First-principles data

amorphous 1:3:6 indium-gallium-zinc oxide, Zn atom (bonded to 4 O at 1.93 to 1.97 Å), undefected host, quenched structure no. 7
functional: HSE06 on r2SCAN geometries
remark: such values missed their lab check; a learned potential made the glass
⁶⁷Zn NMR quadrupolar coupling parameter C_Q: 10.2 MHz

amorphous In-Ga-Zn oxide (In:Ga:Zn = 2:1:3), Zn atom (bonded to 4 O at 1.93 to 2.07 Å), defect-free, quenched sample 3
functional: HSE06 on r2SCAN geometries
remark: such values missed their lab check; a learned potential made the glass
⁶⁷Zn NMR quadrupolar coupling parameter C_Q: 13.7 MHz